Ni2P2O7 (C2/m): calculated and measured properties

Density: lab: 4.1698 g/cm³ (β, single crystal, 853 K, X-ray density, high-temperature Weissenberg X-ray) | calculated: r2SCAN+U+rVV10 4.22 g/cm³; r2SCAN+U 4.18 g/cm³; DFT-r2SCAN 4.21 g/cm³; r2SCAN+rVV10 4.25 g/cm³